| Formula | Symmetry | System | Method | Formation energy [eV per atom] | lab value |
|---|---|---|---|---|---|
| Ru7Si8 | P1, #1 | - | r2SCAN | -0.57 | - |
| KAgI2 (potassium diiodoargentate(I)) | P-421m, #113 | - | r2SCAN+rVV10 | -0.90 | - |
| At3O4P | P-1, #2 | - | r2SCAN+rVV10 | -1.14 | - |
| KSeO2F (potassium fluoroselenite) | Pnma, #62 | - | r2SCAN | -1.63 | - |
| ordered CuSe0.2S0.8 | C2/m, #12 | - | r2SCAN+rVV10 | -0.26 | - |
| Gd2O5Zn2 | Pnma, #62 | - | r2SCAN | -2.71 | - |
| MoN9 | Pm-3m, #221 | - | r2SCAN | 0.47 | - |
| BaN4Ti2Zn | P3121, #152 | - | r2SCAN | -1.09 | - |
| AuLaO4Ru | Pmc21, #26 | - | r2SCAN+U | -1.87 | - |
| GeTeS4 | P-1 | - | r2SCAN+rVV10 | -0.12 | - |
| InMgSi | P-3m1, #164 | - | r2SCAN | 0.00 | - |
| LaYTe4 | P4mm | no spin | r2SCAN+rVV10 | -1.50 | - |
| In2S5Sn2 | P21/m, #11 | - | r2SCAN+rVV10 | -0.61 | - |
| Ge3Hf | Cmcm, #63 | - | r2SCAN | -0.21 | - |
| MnFe2O4 | Pm | - | r2SCAN+U | -1.81 | MnFe2O4 (spinel, Fd-3m): formation enthalpy -292.8 kcal/mol (298 K, galvanic cell EMF) |
| LaO5TiY | P21/c, #14 | - | r2SCAN | -3.65 | - |
| Se5Zr3 | P-1, #2 | no spin | r2SCAN+rVV10 | -1.60 | - |
| Ti2RhCu2Ge2Si2 | P4mm | - | r2SCAN | -0.42 | - |
| GeMn3Nb4 | Im-3m, #229 | no spin | r2SCAN | 0.12 | - |
| CoHfS3 | C2/m, #12 | - | r2SCAN+rVV10 | -1.17 | - |
| Co6Al19 | C2/m | - | r2SCAN | -0.34 | - |
| Mo2O7Si | P1, #1 | - | r2SCAN+rVV10 | -2.36 | - |
| B4Mo4Rh | C2/m, #12 | - | r2SCAN | -0.46 | - |
| B6FeRe2 | P63/mmc, #194 | - | r2SCAN | -0.34 | - |
| SrMnWO6 | F-43m | - | r2SCAN+U | -2.34 | - |
| CaHf5Pd | P21/m | - | r2SCAN | 0.01 | - |
| Zn3ZrS5 | P31m | - | r2SCAN+rVV10 | -1.18 | - |
| Fe3I5S2 | I-4, #82 | - | r2SCAN+U+rVV10 | -0.22 | - |
| Ni9S8 | Fm-3m, #225 | - | r2SCAN | -0.44 | - |
| Au3Mn2Sb3 | I-4m2, #119 | - | r2SCAN+rVV10 | -0.14 | - |
| CGa3 | P-1, #2 | - | r2SCAN | 0.04 | - |
| Ba3Cu2O5 | Cm, #8 | - | r2SCAN | -1.97 | - |